DFT results

Ni2Al (space group No. 36) (at 2.5 GPa) was studied in MACE-MPA-0 (machine-learned potential), where its volume per atom equals 11.8 Å3/atom.
Li2BaCdSb2 (space group No. 12) was studied in r²SCAN, where its volume per atom equals 26.2 Å3/atom.
Within GGA-PBEsol, RbCdSbF6 (space group P312) is found to have a lowest ω_opt(Γ) (< 0 if imaginary) of -72.58 1/cm, a one-third of the trace of the high-frequency dielectric tensor of 2.404, a direction-averaged n(0) of 1.550 and a birefringence (n_e − n_o) of -0.145.
HgHfO3 (space group R-3c) was studied in r²SCAN, where its volume per atom equals 13.0 Å3/atom.